formula & space group & theory & result \\
\hline
LaMgRu & #189 & r²SCAN & mean Bader charge (La) 1.14 e; mean Bader charge (Mg) 1.39 e; mean Bader charge (Ru) -2.53 e \\
CrNTi & #129 & r²SCAN & mean Bader charge (Cr) 0.08 e; mean Bader charge (Ti) 1.73 e; mean Bader charge (N) -1.81 e \\